{"formula": "vanadium molybdenum oxide V₃MoO₆", "sg": "R3", "xc": "r²SCAN+U", "EFG Vzz (Mo) [×10²¹ V/m²]": 0.88, "quadrupole asymmetry parameter for molybdenum": 0.00, "Mo quadrupolar coupling constant CQ (absolute value) [MHz]": 0.466, "maximum molybdenum nuclear quadrupole resonance (NQR) frequency [MHz]": 0.140}
{"formula": "Ti₂Ir₃Al intermetallic", "sg": "Cmmm", "xc": "DFT (r2SCAN)", "interband imaginary permittivity ε″ at 0.5 eV": 68, "interband imaginary permittivity ε″ at 0.75 eV": 30, "interband imaginary permittivity ε″ at 1 eV": 16, "interband imaginary permittivity ε″ at 1.25 eV": 15, "interband imaginary permittivity ε″ at 1.5 eV": 13, "interband imaginary permittivity ε″ at 2 eV": 18}